Computed values

At the PBEsol level, a SrMnF$_{6}$(11$\bar{2}$0) slab (space group R$\bar{3}$m) (10.7 Å thick film) shows an E$_{vac}$ − E$_{VBM}$ of 8.06 eV.